Calculated properties

We ran DFT (r2SCAN) on Ag4CuPd (space group C2/m, monoclinic) and found that its average interband dielectric loss factor ε″ over the 800–2500 nm band is 4.8.

We ran DFT (r2SCAN) on GaAu6Ba2Si (space group Fm-3m, cubic) and found that its Ga 4p electron count per atom (filled states) is 3.0, its DOS-weighted average of E − EF over occupied Ga 4p states is -3.29 eV, its Si 3p electron count per atom (filled states) is 3.3 and its DOS-weighted average of E − EF over occupied Si 3p states is -4.35 eV.

When AuAg5 (space group Cmmm, orthorhombic) is calculated with DFT (r2SCAN), the ε″ (interband, 0.5 eV) is 68, the ε″ (interband, 0.75 eV) is 14, the ε″ (interband, 1 eV) is 5.6, the ε″ (interband, 1.25 eV) is 2.8, the ε″ (interband, 1.5 eV) is 1.6 and the ε″ (interband, 2 eV) is 0.67.

When La4O4ICl3 (space group P4mm, tetragonal) is calculated with hybrid DFT (HSE06), the theoretical min. direct gap is 4.82 eV, the bandgap calculated with spin–orbit coupling (SOC) is 4.49 eV and the theoretical direct band gap with SOC is 4.49 eV.

When ZrTi2Sn (space group Cmcm) is calculated with DFT (r2SCAN), the intraband plasma frequency is 2.44 eV, the RMS Fermi velocity is 3.03 ×10⁵ m/s, the resistivity–mean free path product (ρλ) is 27.5 ×10⁻¹⁶ Ω m², the plasma frequency along the direction where it is lowest is 2.10 eV, the maximum plasma energy ħω_p is 2.72 eV and the resistivity–mean free path product along the best axis is 20.4 ×10⁻¹⁶ Ω m².

When CdSrLi2Cl6 (space group C2/c, monoclinic) is calculated with r2SCAN+rVV10, the heat of formation is -2.10 eV per atom.

When Al6Cu3Rh (space group Pnnm, orthorhombic) is calculated with DFT (r2SCAN), the cell volume per atom is 14.7 Å³ per atom.

We ran DFT (r2SCAN) on BaScB12 (space group Fm-3m) and found that its Vzz(Ba) is 0.00 ×10²¹ V/m², its Vzz(Sc) is 0.00 ×10²¹ V/m², its Vzz(B) is -1.17 ×10²¹ V/m², its B-site field-gradient asymmetry parameter is 0.18, its absolute value of the nuclear quadrupole coupling constant of boron is 1.15 MHz and its highest B NQR frequency is 0.577 MHz.

We ran DFT (r2SCAN) on AgPt2S4 (space group Fd-3m) and found that its orbital-resolved DOS at EF for Ag 4d (eV⁻¹ per Ag atom) is 0.090, its orbital-resolved DOS at EF for Pt 5d (eV⁻¹ per Pt atom) is 0.81 and its orbital-resolved DOS at EF for S 3p (eV⁻¹ per S atom) is 0.52.

We ran DFT (r2SCAN) on VFeNi2 (space group P4/mmm) and found that its intraband plasma frequency is 3.21 eV, its RMS Fermi velocity is 2.53 ×10⁵ m/s, its resistivity–mean free path product (ρλ) is 15.7 ×10⁻¹⁶ Ω m², its plasma frequency along the direction where it is lowest is 3.04 eV, its maximum plasma energy ħω_p is 3.54 eV and its resistivity–mean free path product along the best axis is 13.7 ×10⁻¹⁶ Ω m².

We ran DFT (r2SCAN) on SmNaCs2F6 (space group Fm-3m, cubic) and found that its splitting of the top two valence bands is 0.00 eV.

When MnNi3 (space group R-3m) is calculated with DFT (r2SCAN) (remark: metallic, and in good metals electrons carry most of the heat), the K/G is 2.05, the speed of sound (longitudinal) is 6.00 km s⁻¹, the transverse speed of sound is 3.26 km s⁻¹, the Debye-averaged speed of sound is 3.64 km s⁻¹, the Debye temperature TD is 484 K and the κ_min is 1.4 W/m-K.

We ran r2SCAN+rVV10 on N2H8P2O6F2 (space group C2/c, monoclinic) and found that its heat of formation is -1.44 eV per atom.

We ran r2SCAN+rVV10 on tetradymite-type Sb2Te2Se (space group R-3m) and found that its average QTAIM atomic volume of Sb is 24.4 Å3, its average QTAIM atomic volume of Te is 39.2 Å3 and its average QTAIM atomic volume of Se is 28.0 Å3.

We ran r2SCAN+rVV10 on IrBi3S6 (space group P21/m, monoclinic) and found that its elastic modulus c46 is -3.1 GPa.

We ran DFT (r2SCAN) on Sr2AgAl4Ge3 (space group P-4m2) and found that its CIELAB lightness L* is 78, its CIE 1976 a* coordinate is 0.00, its b* value is -3 and its metric chroma C*ab is 3.

When L10 AgSbTe2 is calculated with r2SCAN+rVV10, the DOS-weighted average of E − EF over occupied Te 5s states is -11.40 eV, the Te 5p electron count per atom (filled states) is 4.4 and the DOS-weighted average of E − EF over occupied Te 5p states is -3.02 eV.

When GaTlSe2 (space group I4/mcm, tetragonal) is calculated with r2SCAN+rVV10, the elastic shear modulus is 18.1 GPa, the modulus of elasticity in tension is 46.4 GPa, the Poisson coefficient is 0.28, the calculated density is 6.94 g/cm³, the inverse volume compressibility is 34.0 GPa and the Ranganathan–Ostoja-Starzewski anisotropy index is 0.62. In the lab, it shows a density of 6.72 g/cm³ (TlSe type, high-pressure form II, directly measured density).

We ran r2SCAN+U+rVV10 on MnH10C8O12 (space group P-1) and found that its Vzz(Mn) is -3.11 ×10²¹ V/m², its Mn-site field-gradient asymmetry parameter is 0.78, its absolute value of the nuclear quadrupole coupling constant of manganese is 24.8 MHz and its highest Mn NQR frequency is 6.81 MHz.

We ran DFT (r2SCAN) on InPd5Mg2Si2 (space group P4/mbm, tetragonal) and found that its electronic density of states at the Fermi level N(EF) is 0.32 per eV per atom.

We ran DFT (r2SCAN) on Sn2NiBa (space group Cmmm, orthorhombic) and found that its heat of formation is -0.49 eV per atom.

We ran DFT (r2SCAN) on PtPdCuSe4 (space group Imma, orthorhombic) and found that its volume-normalised absorption cross-section of a small spherical particle in water over 400–700 nm is 18 μm²/μm³ and its volume-normalised absorption cross-section of a small spherical particle in water over 700–1350 nm is 5.7 μm²/μm³.

We ran r2SCAN+rVV10 on Rb2CdUTe4 (space group P2/m) and found that its electronic density of states at the Fermi level N(EF) is 0.28 per eV per atom.

When HgRb2Se2 (space group Ibam, orthorhombic) is calculated with hybrid DFT (HSE06), the theoretical min. direct gap is 2.23 eV, the bandgap calculated with spin–orbit coupling (SOC) is 2.11 eV and the theoretical direct band gap with SOC is 2.11 eV.